Task: estimate the transition-state theory on rev-vdW-DF2//r2SCAN+rVV10 result for the reaction [C2H3O2]* + HfCp(NMe2)3 → NMe2* + [C2H3O2]Hf(C5H5)(NMe2)2 (HfCp(NMe2)3 = (cyclopentadienyl)tris(dimethylamido)hafnium) at a full inhibitor layer of acetic acid (bound by AcOH + OH* → C2H3O2* + H2O; 3.4 per nm²), less one molecule per cell, on non-crystalline SiO₂ with 4.1 surface OH groups per square nanometer (1.45 nm² supercell, gas pressure 10 Pa) (remark: not checked against measurements; an unconfirmed saddle; one patch of a glass that a learned potential made; the separated products may be too high; the slab has a lower form; with estimated vibrations).
Answer: log10 of the site-normalized net reaction rate in s⁻¹ at 150 °C, with competing channels neglected -11.2, log10 of the site-normalized net reaction rate in s⁻¹ at 250 °C, with competing channels neglected -10.0 and log10 of the site-normalized net reaction rate in s⁻¹ at 350 °C, with competing channels neglected -9.2

Task: estimate the transition-state theory on rev-vdW-DF2//r2SCAN+rVV10 result for the reaction Si-H* + SiMe3(NMe2) → Si-SiMe3* + HNMe2 (SiMe3(NMe2) = (dimethylamino)trimethylsilane) on β-Si3N4(0001) with 6.0 Si-H and 6.0 NH per nm² (1.50 nm² cell, gas at 10 Pa) (remark: this method missed its lab check on sticking probabilities; with estimated vibrations).
Answer: log10 of the site-normalized net reaction rate in s⁻¹ at 150 °C, with competing channels neglected -26.9, log10 of the site-normalized net reaction rate in s⁻¹ at 250 °C, with competing channels neglected -22.7, log10 of the site-normalized net reaction rate in s⁻¹ at 350 °C, with competing channels neglected -19.8 and log10 of the site-normalized net reaction rate in s⁻¹ at 450 °C, with competing channels neglected -17.7

Task: estimate the transition-state theory on rev-vdW-DF2//r2SCAN+rVV10 result for the reaction O-H* + HfCp2Me2 → O-Hf(C5H5)Me2* + CpH (HfCp2Me2 = bis(cyclopentadienyl)dimethylhafnium) at a full inhibitor layer of bis(dimethylamino)dimethylsilane (bound by SiMe2(NMe2)2 + H* → SiC4H12N* + C2H7N; 1.7 per nm²), less one molecule per cell, on non-crystalline HfO₂ with 6.7 surface OH groups per square nanometer (1.19 nm² supercell, gas pressure 10 Pa) (remark: not checked against measurements; from a constrained structure, not a true saddle; includes a rearrangement of the surface; one patch of a glass that a learned potential made; with estimated vibrations).
Answer: log10 of the site-normalized net reaction rate in s⁻¹ at 150 °C, with competing channels neglected -13.8, log10 of the site-normalized net reaction rate in s⁻¹ at 250 °C, with competing channels neglected -11.7 and log10 of the site-normalized net reaction rate in s⁻¹ at 350 °C, with competing channels neglected -10.2

Q: What does transition-state theory on r2SCAN+rVV10 give for the reaction SiMe(NMe2)3 → SiMe(NMe2)2* + NMe2* (SiMe(NMe2)3 = tris(dimethylamino)(methyl)silane) on clean (100) surface of TiN (1.16 nm² supercell, gas pressure 10 Pa) (remark: this method missed its lab check on sticking probabilities; the product can fall back, so it assumes a further step that takes 1 s)?
A: The log10 of the site-normalized net reaction rate in s⁻¹ at 150 °C, with competing channels neglected is -4.2, the log10 of the site-normalized net reaction rate in s⁻¹ at 250 °C, with competing channels neglected is -7.0, the log10 of the site-normalized net reaction rate in s⁻¹ at 350 °C, with competing channels neglected is -8.8 and the log10 of the site-normalized net reaction rate in s⁻¹ at 450 °C, with competing channels neglected is -10.1.

Task: estimate the transition-state theory on rev-vdW-DF2//r2SCAN+rVV10 result for the reaction HfCl4 → HfCl3* + Cl* at a full inhibitor layer of C6H6 (bound by C6H6 → C6H5* + ½ H2; 2.7 per nm²) on pristine W(110) (1.48 nm² supercell, gas pressure 10 Pa) (remark: not checked against measurements; from a constrained structure, not a true saddle; the product can fall back, so it assumes a further step that takes 1 s; the top may be a constrained point on the way into the layer; with estimated vibrations).
Answer: log10 of the site-normalized net reaction rate in s⁻¹ at 150 °C, with competing channels neglected -10.4, log10 of the site-normalized net reaction rate in s⁻¹ at 250 °C, with competing channels neglected -11.1 and log10 of the site-normalized net reaction rate in s⁻¹ at 350 °C, with competing channels neglected -11.5

Q: What does transition-state theory on r2SCAN+rVV10 give for the reaction RuO4 → RuO3* + O* at a full inhibitor layer of pivalic acid (bound by tBuCOOH → C5H9O2* + ½ H2; 3.8 per nm²), less one molecule per cell, on pristine Ru(0001) (1.57 nm² supercell, gas pressure 10 Pa) (remark: not checked against measurements; an unconfirmed saddle; other bonds change too; with estimated vibrations)?
A: The log10 of the site-normalized net reaction rate in s⁻¹ at 150 °C, with competing channels neglected is 4.3, the log10 of the site-normalized net reaction rate in s⁻¹ at 250 °C, with competing channels neglected is 4.3 and the log10 of the site-normalized net reaction rate in s⁻¹ at 350 °C, with competing channels neglected is 4.2.

Q: What does transition-state theory on HSE06-D3(BJ)//r2SCAN+rVV10 give for the reaction HfCl4 → HfCl3* + Cl* at a full inhibitor layer of butanethiol (bound by BuSH + OH* → C4H9S* + H2O; 5.6 per nm²) on Cu₂O(100) with 5.6 bridging OH/nm² (model of native copper oxide) (1.43 nm² supercell, gas pressure 10 Pa) (remark: not checked against measurements; from a constrained structure, not a true saddle; the final products' energy is unknown; with estimated vibrations)?
A: The log10 of the site-normalized net reaction rate in s⁻¹ at 150 °C, with competing channels neglected is -39.2, the log10 of the site-normalized net reaction rate in s⁻¹ at 250 °C, with competing channels neglected is -31.7 and the log10 of the site-normalized net reaction rate in s⁻¹ at 350 °C, with competing channels neglected is -26.6.

Q: What does transition-state theory on r2SCAN+rVV10 give for the reaction Ru(EtCp)2 → C14H17Ru* + H* (by C-H scission; Ru(EtCp)2 = bis(ethylcyclopentadienyl)ruthenium) at a full inhibitor layer of aniline (bound by aniline → C6H6N* + ½ H2; 2.6 per nm²) on pristine Mo(110) (1.54 nm² supercell, gas pressure 10 Pa) (remark: not checked against measurements; a product has no bond to the surface, and might desorb; an unconfirmed saddle; assumes that the H is carried off; other bonds change too; with estimated vibrations)?
A: The log10 of the site-normalized net reaction rate in s⁻¹ at 150 °C, with competing channels neglected is -19.7, the log10 of the site-normalized net reaction rate in s⁻¹ at 250 °C, with competing channels neglected is -16.3 and the log10 of the site-normalized net reaction rate in s⁻¹ at 350 °C, with competing channels neglected is -13.9.

Q: What does transition-state theory on optB88-vdW//r2SCAN+rVV10 give for the reaction [C6H5S]* + MoO2Cl2 → Cl* + [C6H5S]MoO2Cl at a full inhibitor layer of benzenethiol (bound by PhSH + OH* → C6H5S* + H2O; 2.7 per nm²), less one molecule per cell, on non-crystalline Al₂O₃ with 7.2 surface OH groups per square nanometer (1.11 nm² supercell, gas pressure 10 Pa) (remark: not checked against measurements; from a constrained structure, not a true saddle; one patch of a glass that a learned potential made; the slab has a lower form; the true top may be higher; with estimated vibrations)?
A: The log10 of the site-normalized net reaction rate in s⁻¹ at 250 °C, with competing channels neglected is 4.2, the log10 of the site-normalized net reaction rate in s⁻¹ at 400 °C, with competing channels neglected is 3.8 and the log10 of the site-normalized net reaction rate in s⁻¹ at 550 °C, with competing channels neglected is 3.2.

Q: What does transition-state theory on rev-vdW-DF2//r2SCAN+rVV10 give for the reaction O-H* + Hf(NMe2)4 → O-Hf(NMe2)3* + HNMe2 (Hf(NMe2)4 = tetrakis(dimethylamido)hafnium) at a full inhibitor layer of butylphosphonic acid (bound by BuPO3H2 + OH* → PC4H10O3* + H2O; 4.7 per nm²), less one molecule per cell, on non-crystalline Ta₂O₅ with 4.7 surface OH groups per square nanometer (1.27 nm² supercell, gas pressure 10 Pa) (remark: not checked against measurements; a lower path may exist; from a constrained structure, not a true saddle; one patch of a glass that a learned potential made; the final products' energy is unknown; the reference layer relaxed to a lower form; the slab has a lower form; with estimated vibrations)?
A: The log10 of the site-normalized net reaction rate in s⁻¹ at 150 °C, with competing channels neglected is -59.2, the log10 of the site-normalized net reaction rate in s⁻¹ at 250 °C, with competing channels neglected is -48.8 and the log10 of the site-normalized net reaction rate in s⁻¹ at 350 °C, with competing channels neglected is -41.7.

Task: estimate the transition-state theory on rev-vdW-DF2//r2SCAN+rVV10 result for the reaction MoCl5 → MoCl4* + Cl* at a full inhibitor layer of bis(dimethylamino)dimethylsilane (bound by SiMe2(NMe2)2 + H* → SiC4H12N* + C2H7N; 2.0 per nm²) on non-crystalline TiO₂ with 4.1 surface OH groups per square nanometer (1.46 nm² supercell, gas pressure 10 Pa) (remark: not checked against measurements; in the adsorbed product the ligand only bridges to the surface; one patch of a glass that a learned potential made; the adsorbed precursor is ionized, so this holds only at about one per cell; the product can fall back, so it assumes a further step that takes 1 s; with estimated vibrations).
Answer: log10 of the site-normalized net reaction rate in s⁻¹ at 250 °C, with competing channels neglected -9.5, log10 of the site-normalized net reaction rate in s⁻¹ at 400 °C, with competing channels neglected -10.5 and log10 of the site-normalized net reaction rate in s⁻¹ at 550 °C, with competing channels neglected -11.1

Task: estimate the transition-state theory on r2SCAN+rVV10 result for the reaction Mo(NtBu)2(NMe2)2 → C12H29MoN4* + H* (by C-H scission; Mo(NtBu)2(NMe2)2 = bis(tert-butylimido)bis(dimethylamido)molybdenum) on pristine Cu(111) (1.48 nm² supercell, gas pressure 10 Pa) (remark: this method missed its lab check on sticking probabilities; assumes that the H is carried off; with estimated vibrations).
Answer: log10 of the site-normalized net reaction rate in s⁻¹ at 150 °C, with competing channels neglected 1.2, log10 of the site-normalized net reaction rate in s⁻¹ at 250 °C, with competing channels neglected 3.2, log10 of the site-normalized net reaction rate in s⁻¹ at 350 °C, with competing channels neglected 2.1 and log10 of the site-normalized net reaction rate in s⁻¹ at 450 °C, with competing channels neglected 1.1